{"formula": "hafnium zirconate (HfZrO₄)", "sg": "Pc, No. 7", "case": "silicon on the hafnium site adjacent to tungsten on the hafnium site, polar orthorhombic phase, Hf and Zr in alternate (001) planes, charge -1, spin 3/2, about C1 symmetry, nucleus: Zr with 7 O at 2.06 to 2.30 Å, 3.34 Å from the atom with the most spin", "xc": "r2SCAN on HSE06 geometries", "Voronoi spin population of the atom [electrons]": 0.018}
{"formula": "zinc-blende GaAs", "sg": "F-43m", "case": "B on Ga's site next to interstitial H, charge 0, spin 1/2, about C3v symmetry, nucleus: Ga with 4 As at 2.45 Å, 6.59 Å from the atom with the most spin, mean of 3 alike", "xc": "DD-PBE0 on HSE06 geometries", "Voronoi spin population of the atom [electrons]": 0.006}
{"formula": "gallium monophosphide (GaP)", "case": "copper on the gallium site, charge -1, spin 1/2, about C1 symmetry, nucleus: P with 1 Cu at 2.29 Å and 3 Ga at 2.33 to 2.36 Å, 2.29 Å from the atom with the most spin", "xc": "HSE", "Voronoi spin population of the atom [electrons]": 0.108, "net s-electron spin within the atom's projector augmented-wave sphere [electrons]": 0.006, "local p-channel spin population (PAW-sphere projection) [electrons]": 0.061}
{"formula": "hexagonal La2O3", "sg": "P-3m1", "case": "N on O's site next to interstitial H, charge +1, spin 1/2, on the O site with 6 La at a mean 2.73 Å, about C1 symmetry, nucleus: La with 6 O at 2.31 to 2.79 Å and 1 N at 2.80 Å, 2.8 Å from the atom with the most spin", "xc": "HSE", "remark": "this charge is never the stable one", "Voronoi spin population of the atom [electrons]": 0.007, "net s-electron spin within the atom's projector augmented-wave sphere [electrons]": 0.001, "local p-channel spin population (PAW-sphere projection) [electrons]": 0.005, "d contribution to the site's PAW-sphere spin magnetisation [electrons]": -0.001, "Nf↑ − Nf↓ in the atom's PAW sphere [electrons]": 0.001}
{"formula": "baddeleyite-type hafnium(IV) oxide", "case": "calcium on the hafnium site adjacent to tantalum on the hafnium site, charge -2, spin 1/2, about C1 symmetry, nucleus: Hf with 7 O at 2.06 to 2.25 Å, 3.43 Å from the atom with the most spin", "xc": "HSE", "Voronoi spin population of the atom [electrons]": 0.010, "d contribution to the site's PAW-sphere spin magnetisation [electrons]": 0.009}
{"formula": "diamond cubic Si", "sg": "Fd-3m", "case": "Te on Si's site next to a vacancy of Si, charge 0, spin 1, about C3v symmetry, nucleus: Si with 3 Si at 2.35 to 2.37 Å, with the most spin, mean of 3 alike", "xc": "DD-PBE0 on HSE06 geometries", "remark": "the ground state is unsure", "Voronoi spin population of the atom [electrons]": 0.342}
{"formula": "monoclinic ZrO2", "sg": "P21/c", "case": "Os on Zr's site, charge +1, spin 3/2, about C1 symmetry, nucleus: Zr with 7 O at 2.04 to 2.25 Å, 3.22 Å from the atom with the most spin", "xc": "PBEsol on HSE06 geometries", "Voronoi spin population of the atom [electrons]": 0.007}
{"formula": "HfSiO4", "sg": "I41/amd", "case": "Sc on Hf's site, charge 0, spin 1/2, about C1 symmetry, nucleus: Sc with 8 O at 2.08 to 2.71 Å, part of the defect, 2.71 Å from the atom with the most spin", "xc": "DD-PBE0 on HSE06 geometries", "remark": "a lower, rearranged state exists", "Voronoi spin population of the atom [electrons]": -0.002}
{"formula": "4H-carborundum", "case": "silicon antisite on the carbon site adjacent to a carbon interstitial, 4H polytype, charge +1, spin 1/2, on the quasi-cubic site of C, about Cs symmetry, nucleus: Si with 1 C at 1.90 Å and 4 Si at 2.18 to 2.33 Å, part of the defect, 1.9 Å from the atom with the most spin", "xc": "PBEsol on HSE06 geometries", "remark": "this charge is never the stable one", "Voronoi spin population of the atom [electrons]": 0.046}
{"formula": "aluminium nitride (AlN)", "case": "beryllium on the aluminum site adjacent to an aluminum monovacancy, charge -1, spin 3/2, about Cs symmetry, nucleus: Al with 4 N at 1.87 to 1.89 Å, 5.02 Å from the atom with the most spin", "xc": "DD-PBE0 on HSE06 geometries", "remark": "a state with opposed spins is lower; the ground state is unsure", "Voronoi spin population of the atom [electrons]": 0.004}
{"formula": "diamond-cubic Ge", "sg": "Fd-3m", "case": "P on Ge's site next to a vacancy of Ge, at the measured lattice, charge -2, spin 1/2, about Cs symmetry, nucleus: Ge with 4 Ge at 2.46 to 2.51 Å, 4.43 Å from the atom with the most spin, mean of 2 alike", "xc": "PBEsol on HSE06 geometries", "remark": "probably depends on the cell's size; sensitive to the k-mesh", "Voronoi spin population of the atom [electrons]": 0.014}
{"formula": "zinc blende SiGe", "sg": "F4̄3m, No. 216", "case": "zinc on the silicon site, an ordered alloy, charge -1, spin 1/2, about Cs symmetry, nucleus: Ge with 4 Si at 2.40 to 2.41 Å, 3.89 Å from the atom with the most spin", "xc": "PBEsol on HSE06 geometries", "remark": "probably depends on the cell's size", "Voronoi spin population of the atom [electrons]": 0.022}
{"formula": "indium gallium zinc oxide (InGaZnO₄)", "sg": "P2/m, No. 10", "case": "technetium on the gallium site, Ga and Zn ordered in rows, charge +1, spin 3/2, about Cs symmetry, nucleus: Tc with 5 O at 1.89 to 2.09 Å, part of the defect and with the most spin", "xc": "PBEsol on HSE06 geometries", "Voronoi spin population of the atom [electrons]": 2.117}
{"formula": "magnesium monoxide (MgO)", "case": "titanium on the magnesium site adjacent to a magnesium monovacancy, charge +2, spin 1, about C2v symmetry, nucleus: Ti with 6 O at 1.88 to 2.10 Å, part of the defect, 4.58 Å from the atom with the most spin", "xc": "PBEsol on HSE06 geometries", "remark": "HSE06, which gave the structure, may spread the hole too far", "Voronoi spin population of the atom [electrons]": -0.001}
{"formula": "anatase titanium(IV) oxide", "case": "cobalt on the titanium site, charge 0, spin 1/2, about C2v symmetry, nucleus: Ti with 6 O at 1.94 to 1.96 Å, 3.74 Å from the atom with the most spin, mean of 2 alike", "xc": "r2SCAN on HSE06 geometries", "remark": "a lower, rearranged state exists", "Voronoi spin population of the atom [electrons]": 0.005}
{"formula": "α-quartz SiO2", "sg": "P3221", "case": "Os on Si's site, charge -1, spin 3/2, about C2 symmetry, nucleus: Si with 4 O at 1.60 to 1.63 Å, 3.01 Å from the atom with the most spin, mean of 2 alike", "xc": "HSE", "Voronoi spin population of the atom [electrons]": 0.004, "net s-electron spin within the atom's projector augmented-wave sphere [electrons]": 0.001, "local p-channel spin population (PAW-sphere projection) [electrons]": 0.002, "d contribution to the site's PAW-sphere spin magnetisation [electrons]": 0.003}